Calculated properties

compound; case; theory; cell volume normalized per cation site [Å3]
zinc blende Ga0.75Sc0.25N with Gd on 16.7% of the cation sites; stress-free, one quasi-random Ga28Sc12Gd8N48 cell; r2SCAN+rVV10; 26.23